compound; symmetry; functional; average Bader charge of Ca [e]; average Bader charge of Zn [e]; average Bader charge of Al [e]
orthorhombic Al9Zn2Ca3; Immm; DFT-r2SCAN; 1.30; -0.89; -0.24